Computed values

Q: What does transition-state theory on r2SCAN+rVV10 give for the reaction Ru(chd)(CO)2* + H2 → Ru(chd)(CO)2(H2) (which leaves the surface) on amorphous SiO2 with 4.1 OH per nm², carrying the product of Ru(chd)(CO)3 → Ru(chd)(CO)2* + CO (1.45 nm² cell, gas at 10 Pa) (remark: not checked against measurements; one patch of a glass that a learned potential made; the precursor's own reaction is doubtful; the slab has a lower form)?
A: The Ea,des of the gaseous product at 250 °C (Arrhenius) is 0.58 eV, the log10 of the product desorption prefactor in s⁻¹ (250 °C) is 17.8 and the log10 of the rate coefficient for desorption of the gaseous product in s⁻¹ at 250 °C is 12.2.